Calculated properties

isolated O⁰–O⁰ atom pair, lowest state identified, spin-unrestricted SCF / scalar-relativistic r²SCAN / ⟨S²⟩ at 0.07 Å 2.01 / ⟨S²⟩ at 0.1 Å 2.02 / ⟨S²⟩ at 0.125 Å 2.02 / ⟨S²⟩ at 0.15 Å 2.03 / ⟨S²⟩ at 0.2 Å 2.07 / ⟨S²⟩ at 0.25 Å 2.54
non-polar orthorhombic (Pbcn) ZrO2 with In on 6.25% of the cation sites and Ta on 6.25% of the cation sites, stress-free, one quasi-random Zr28In2Ta2O64 cell / GGA-PBEsol (remark: not checked against measurements) / shortest cell edge in the pseudocubic setting 4.972 Å / intermediate-length cell edge in the pseudocubic setting 5.192 Å / pseudocubic long-axis length 5.680 Å
Ru2 cluster adsorbed on clean IrO2(110), best structure from the search, no reaction with the substrate / r²SCAN+rVV10 (remark: this method missed its lab check; the thin slab distorts) / formation energy per metal atom (reference: bulk metal) 1.60 eV / cohesive energy per atom of the adsorbed cluster, including its bonding to the surface, vs. free atoms (positive = bound) 5.07 eV
layered hexagonal (held flat) AlN with Zn on 16.7% of the cation sites and Ti on 16.7% of the cation sites, stress-free, one quasi-random Al32Zn8Ti8N48 cell / HSE06 on r²SCAN+rVV10 geometries (remark: not checked against measurements) / valence band offset relative to the wurtzite phase (anion-aligned) 0.84 eV / conduction band edge position relative to the wurtzite conduction band edge, aligned at the anions -0.42 eV
cluster of 4 palladium atoms on the ruthenium (0001) surface with a quarter monolayer of oxygen ordered (2×2) in hcp hollow sites, best structure from the search, no reaction with the substrate / r²SCAN+rVV10 (remark: this method missed its lab check; a larger cell may hold a lower, longer shape; rests on an intact structure that is metastable against reacting with the surface; the slab's magnetism may be an artefact) / energy per atom to break the cluster up completely into isolated adatoms on the surface 0.18 eV / ΔE for detaching one adatom to infinite separation on the surface 0.25 eV / cohesive energy per atom of the adsorbed cluster, including its bonding to the surface, vs. free atoms (positive = bound) 3.88 eV / reaction energy for dissociation into adsorbed fragments of 2 and 2 atoms 0.58 eV
indium gallium zinc oxide (InGaZnO4) [No. 10], Se_O center, cations ordered, O site, first shell of 1 Ga + 3 In with mean distance 2.15 Å, m_tot = 1 μB at q = +3 and 0 μB at q = +2, metastable (not lowest-energy) state at q = +2 / DD-r²SCAN (remark: it has rearranged away from the named sites; one charge is never the lowest (negative U); an unsure charge correction) / transition level ε(3+/2+) measured from the VBM 1.09 eV / transition level ε(3+/2+) measured down from the CBM 2.99 eV
Br-loss channel forming TiO⁻ in DEA to gaseous TiOBr / PBE0-D3(BJ)//ωB97X-D3(BJ) (remark: not checked against measurements) / thermochemical threshold at 0 K 2.89 eV
amorphous Al2O3 with an OH coverage of 7.2 nm⁻², etch step *Al + *OH + HBr(g) → *Al-Br + H2O(g) (HBr turning OH into H2O), 1.11 nm² slab cell / RPBE//r²SCAN+rVV10 (remark: not checked against measurements; a better way to the gas may need less; a higher saddle may lie on the way; a lower path may exist; one patch of a glass that a learned potential made; other bonds change too; the saddle covers only a later part of the step; the surface is metastable, as it has a lower form) / highest overall barrier between any state and a later state, with the desorption step counted 0.19 eV